When a Ga atom (bonded to 4 O at 1.77 to 1.92 Å) in amorphous InGaZnO4 quenched at 270 K/ps (defect-free quenched configuration #5) is calculated with LAK on r²SCAN geometries (remark: such values missed their lab check; a learned potential made the glass), the quadrupole coupling C_Q of ⁷¹Ga is 28.2 MHz.
When gaseous YCl2(OMe) (name: dichloro(methoxo)yttrium) is calculated with ωB97M-V without VV10//ωB97X-D3(BJ) (remark: not checked against measurements), the mean static electronic polarizability is 12.3 Å³.
When an O atom (in C2HF3O2; bonded to H and C) of reacted CF3COOH (turned into C3H4F3O2 (with CH3 from the slab, on Si)) on (101) surface of α-cristobalite SiO2 bearing 2.4 trimethylsiloxy and 2.4 OH groups per square nanometer (0.61 nm⁻² coverage) is calculated with r²SCAN+rVV10 (remark: one of several forms of this termination; other products may be lower), the bond length O-H is 0.97 Å, the bond length O-C is 1.41 Å and the height above the adsorbate-free surface's top heavy atom is 0.8 Å.
We ran optB86b-vdW on r²SCAN geometries on aluminum diffusing by the vacancy mechanism in titanium mononitride in Fm-3m (at a N lattice site with a paired N vacancy, rich limits bounded by the pure elements or by spontaneously forming vacancies, no competing compounds included) (remark: the same calculation in r2SCAN missed its lab check; diffusion in real samples may be far faster) and found that its activation energy of diffusion with equilibrium vacancies (Ti-rich) is 2.02 eV and its activation energy of diffusion with equilibrium vacancies (N-rich) is 4.54 eV.
We ran RPBE on rescaled r²SCAN geometries on a free-standing 0.68 nm thick (110) film of MoSi2 in I4/mmm (3 atomic layers, with 5.6 Cl atoms/nm² adsorbed in an ordered layer on the top face, 300 K, current along [1-1-1]) (remark: not checked against measurements) and found that its ballistic conductance per width is 5.65 G₀/nm, its ballistic conductance per cross-sectional area is 0.639 ×10¹⁵ S/m², its ratio to the bulk's ballistic conductance per area is 4.40, its ratio to the bulk's conductivity (at the same constant relaxation time) is 2.24 and its ratio to the clean film's ballistic conductance (along the same crystal direction) is 1.06.
When the gas-phase dissociative electron attachment e⁻ + TaEtCl4 → TaCl4⁻ + C2H5 is calculated with ωB97M-V//ωB97X-D3(BJ) (remark: not checked against measurements; a ground state's spin is unsure), the thermochemical threshold energy at 0 K is 0.24 eV.
We ran PBE0-D3(BJ) on gaseous AlH2(OEt) and found that its Al-H distance (centre to ligand) is 1.584 Å, its Al-O distance (centre to ligand) is 1.687 Å, its intrinsic atomic orbital charge on the central Al is 0.97 e and its Bader charge on the central Al is 2.31 e.
When the etch step (*N)SiF3 + NH3(g) → *NH + SiF3(NH2)(g) (NH3 breaking the last Si-N back bond; once the site has reacted with 2 HF) on β-Si3N4(0001) with a NH2 coverage of 6.0 nm⁻² and a NH coverage of 6.0 nm⁻² (simulation cell with a 1.50 nm² cross-section parallel to the surface) is calculated with r²SCAN+rVV10 (remark: this method missed its lab check on barriers; a higher saddle may lie on the way; the by-product is still bonded; the saddle covers only a later part of the step; the saddle covers only part of the step), the reverse barrier (from the adsorbed products) is 0.65 eV.
We ran r²SCAN on HSE06 geometries on the complex formed by silicon at the gallium position and a gallium-site vacancy (SiGa–VGa) in wurtzite gallium(III) nitride (charge -1, spin 1/2, about C1 symmetry, nucleus: Ga with 4 N at 1.94 to 1.96 Å, 4.74 Å from the atom with the most spin) (remark: the isotropic part lacks core polarization; in a test radical the isotropic part was over 25% off the all-electron value) and found that its isotropic ⁶⁹Ga hyperfine coupling a is 7.93 MHz and its axial ⁶⁹Ga hyperfine coupling b (A∥ = a + 2b) is 2.07 MHz.
When NbIr in Pmma (relaxed using the r2SCAN functional, b the shortest axis and a the longest) is calculated with HSE06 + Boltzmann transport with a constant mean free path (remark: not checked against measurements), the transverse orbital magnetoresistance Δρ/ρ (averaged over three axes, with field times mean free path at 100 T nm) is 2.2 %, the transverse orbital magnetoresistance Δρ/ρ (averaged over three axes, with field times mean free path at 1000 T nm) is 41 %, the longitudinal orbital magnetoresistance Δρ/ρ (averaged over three axes, with field times mean free path at 100 T nm) is 0.56 % and the longitudinal orbital magnetoresistance Δρ/ρ (averaged over three axes, with field times mean free path at 1000 T nm) is 8.6 %.
When gold at the hafnium position (AuHf) in monoclinic hafnium dioxide in P21/c (net spin moment: 1 μB for charge 0, 0 μB for charge -1) is calculated with HISS + one-dimensional multiphonon theory with HSE06 coupling (remark: one charge is never the lowest (negative U); the host also self-traps holes; from an extrapolated curve; such values missed their lab check badly, and real capture can be far faster), the direct multiphonon capture cross-section at 300 K (hole capture at charge -1) is 1e-14 cm².
When the reaction [CHO2]* + HfCl4 → Cl* + [CHO2]HfCl3* at a full inhibitor layer of HCOOH (bound by HCOOH → CHO2* + ½ H2; 7.6 per nm²) on clean Ru(0001) (10 Pa gas pressure, 1.57 nm² cell) is calculated with transition-state theory on rev-vdW-DF2//r²SCAN+rVV10 (remark: not checked against measurements; from a constrained structure, not a true saddle; the top may be a constrained point on the way into the layer; with estimated vibrations), the Arrhenius activation energy of the reaction from the adsorbed state (250 °C) is 0.52 eV, the log10 of the rate constant of the reaction from the adsorbed state in s⁻¹ (250 °C) is 8.1, the log10 of the reverse rate constant in s⁻¹ (250 °C) is 5.4 and the log10 of the forward rate per site in s⁻¹, ignoring the reverse reaction (250 °C) is 0.8.
We ran RPBE//r²SCAN+rVV10 on the reaction Ru(EtCp)(dmpd) → Ru(dmpd)* + EtCp* (Ru(EtCp)(dmpd) = (2,4-dimethylpentadienyl)(ethylcyclopentadienyl)ruthenium) on clean Mo(110) (cell footprint 1.12 nm²) (remark: r2SCAN+rVV10 missed its lab check on barriers; a higher saddle may lie on the way; crowded by its periodic images; the adsorbed molecule has a nearly broken bond) and found that its activation barrier (from the adsorbed state) is 1.12 eV.
We ran HSE06 on r²SCAN geometries on the coherent twin boundary on (111) in SiC in F-43m (a rotation twin, under 3% tensile strain along the plane's normal, counting the work against that constant stress) (remark: not checked against measurements) and found that its fault energy is -16.5 mJ/m².
We ran LAK with a full core hole on r²SCAN geometries on an O atom (neighbours Ga at 1.87 Å (which has 5 O), Ga at 1.88 Å (5 O), In at 2.35 Å (6 O)) in indium gallium oxide (amorphous, 3 In per 1 Ga) (defect-free, melt-quenched sample 1, broadened by 1 eV, energy scale aligned to the experimental peak of ZnO) (remark: not checked against measurements; a learned potential made the glass) and found that its peak cross-section of the O K-edge absorption (1st of 4 peaks) is 1.03 Mb, its peak cross-section of the O K-edge absorption (2nd of 4 peaks) is 0.72 Mb, its peak cross-section of the O K-edge absorption (3rd of 4 peaks) is 0.59 Mb and its peak cross-section of the O K-edge absorption (4th of 4 peaks) is 0.55 Mb.
We ran HSE06 on the complex formed by arsenic at a substitutional site and carbon at a substitutional site (AsSi–CSi) in diamond cubic elemental silicon (net spin moment: 1 μB for charge 0, 0 μB for charge -1) (remark: the pair isn't bound at some charges; from an extrapolated curve; such barriers missed their lab check, and real ones can be far lower) and found that its classical capture barrier from the configuration-coordinate curves (hole capture at charge -1) is 1.68 eV.
We ran scalar-relativistic PBE0 on an isolated pair of neutral C and N atoms (lowest electronic state found, head-on collision, by centre-of-mass energy) (remark: not checked against measurements) and found that its distance of closest approach (at 1 eV) is 0.878 Å, its distance of closest approach (at 3 eV) is 0.856 Å, its distance of closest approach (at 10 eV) is 0.798 Å, its distance of closest approach (at 30 eV) is 0.700 Å, its distance of closest approach (at 100 eV) is 0.541 Å and its distance of closest approach (at 300 eV) is 0.3575 Å.
When an In atom (bonded to 6 O at 2.14 to 2.35 Å) in indium gallium oxide (amorphous, 2 In per 1 Ga) (defect-free quenched configuration #2) is calculated with r²SCAN (remark: such values missed their lab check, which had only other elements; a learned potential made the glass), the quadrupole coupling C_Q of ¹¹⁵In is 241 MHz and the field-gradient asymmetry η is 0.30.
When gaseous Rh(iPr-amd)(CO) (name: carbonyl(N,N'-diisopropylacetamidinato)rhodium) is calculated with ωB97M-V without VV10//ωB97X-D3(BJ) (remark: not checked against measurements), the mean static electronic polarizability is 24.5 Å³.
We ran HSE06 on r²SCAN geometries on an O atom (bonded to 2 Ga and 1 Zn; 3.53 Å from the defect) at an O vacancy (charge 0; the missing O was bonded to 2 Ga and 1 Zn; nearest metals Ga at 1.5 Å, Ga at 1.8 Å, Ga at 3.2 Å, Zn at 3.3 Å and Zn at 3.4 Å) in amorphous In-Ga-Zn oxide (In:Ga:Zn = 1:1:2) (remark: such values missed their lab check; a learned potential made the glass; includes a lasting rearrangement of the glass) and found that its quadrupole coupling C_Q of ¹⁷O is 6.68 MHz.
We ran LDA + Kubo-Greenwood on PBEsol geometries on random substitution of aluminum by scandium in scandium trialuminide in Pm-3m (Al-site fraction 4%, overall site fraction 2.9/100, no phonons, direction-averaged) (remark: not checked against measurements) and found that its residual resistivity is 41.2 μΩ cm and its residual resistivity per defect concentration is 14 μΩ cm per % of sites.
When the complex formed by fluorine at the oxygen position and an oxygen-site vacancy (FO–VO) in cubic scandium(III) oxide in Ia-3 (lowest-energy structure taken separately for each charge) is calculated with r²SCAN (remark: not checked against measurements), the lowest principal value of the elastic dipole (positive if it expands the crystal) (charge -1, Fermi level at the valence band top) is 4.2 eV, the middle principal value of the elastic dipole (positive if it expands the crystal) (charge -1, Fermi level at the valence band top) is 6.2 eV and the highest principal value of the elastic dipole (positive if it expands the crystal) (charge -1, Fermi level at the valence band top) is 8.9 eV.
When the reaction imidazole → C3H3N2* + H* (by C-H scission) on clean W(110) (10 Pa gas pressure, 1.13 nm² cell) is calculated with transition-state theory on rev-vdW-DF2//r²SCAN+rVV10 (remark: this method missed its lab check on sticking probabilities; a lower path may exist; assumes that the H is carried off), the log10 of the net rate per site in s⁻¹, ignoring competing reactions (150 °C) is 2.5, the log10 of the net rate per site in s⁻¹, ignoring competing reactions (250 °C) is 4.2, the log10 of the net rate per site in s⁻¹, ignoring competing reactions (350 °C) is 4.4 and the log10 of the net rate per site in s⁻¹, ignoring competing reactions (450 °C) is 4.4.
When tetrakis(dimethylamido)hafnium adsorbed on a full inhibitor layer of (dimethylamino)trimethylsilane (bound by SiMe3(NMe2) + H* → SiC3H9* + C2H7N; 3.0 per nm²), less one molecule per cell, on hydroxylated monoclinic ZrO2(-111), with 4.5 bridging OH per nm² (1.33 nm² cell, gas at 10 Pa) is calculated with transition-state theory on ωB97M-V//r²SCAN+rVV10 (remark: not checked against measurements; with estimated vibrations), the log10 of the equilibrium fractional coverage by the intact molecule, ignoring reactions (250 °C) is -9.2.